DFT results

* AGS [Pmn2_1]: DFT-r2SCAN D_calc 4.60 g/cm³; vs experiment: AgGaS2 (chalcopyrite, I-42d): density 4.72 g/cm³ (X-ray)
* OF2 [Pnma]: r²SCAN+rVV10 D_calc 2.28 g/cm³
* calcium triphosphide [C2/m]: DFT-r2SCAN (remark: elastically unstable) D_calc 2.72 g/cm³
* LaCu2As2O4Te2 [C2/m]: DFT-r2SCAN D_calc 5.71 g/cm³
* Ta4Pd3S16 [C2/m]: r²SCAN+rVV10 D_calc 5.77 g/cm³
* Ba2Mg4InGe3 [P-4m2]: DFT-r2SCAN D_calc 4.55 g/cm³
* BaNb2Xe5F22 [Fmmm]: DFT-r2SCAN (remark: elastically unstable) D_calc 3.99 g/cm³
* TiNiGa [P-62m]: DFT-r2SCAN D_calc 7.18 g/cm³
* Zr5Co2Bi [I4/mcm]: DFT-r2SCAN D_calc 7.90 g/cm³
* La6FeCoSn2 [I4mm]: DFT-r2SCAN D_calc 6.76 g/cm³
* Ca3Mn2O7 [Cmcm]: r²SCAN+U D_calc 4.28 g/cm³
* Ba2NiPtO6 [P-3m1]: r²SCAN+U (remark: elastically unstable) D_calc 7.25 g/cm³
* Ba8P3N [C222]: r²SCAN+rVV10 D_calc 3.85 g/cm³
* MgGe2Se3 [Immm]: DFT-r2SCAN D_calc 5.15 g/cm³
* CuCoGaF6 [P-31c]: r²SCAN+U (remark: elastically unstable) D_calc 4.71 g/cm³
* lead sulphide [Pnma]: r²SCAN+rVV10 D_calc 7.58 g/cm³; vs experiment: PbS (rock salt, Fm-3m): density 7.6 g/cm³ (300 K)
* CdBi2 [I4/mmm]: r²SCAN+rVV10 (remark: elastically unstable) D_calc 9.41 g/cm³
* Sc2PdGa3 [Fmmm]: DFT-r2SCAN D_calc 6.42 g/cm³
* KNpN2 [C2/m]: DFT-r2SCAN D_calc 7.21 g/cm³
* La2PdCu3As4 [P-4m2]: DFT-r2SCAN D_calc 7.77 g/cm³
* Ca2AgSbS4 [Fmm2]: DFT-r2SCAN D_calc 3.97 g/cm³
* La2PdIn3 [Pmm2]: DFT-r2SCAN D_calc 7.46 g/cm³
* CoIrTe6 [R-3]: DFT-r2SCAN (remark: elastically unstable) D_calc 8.69 g/cm³
* Ag2MoO2F4 [C2/m]: r²SCAN+rVV10 D_calc 5.89 g/cm³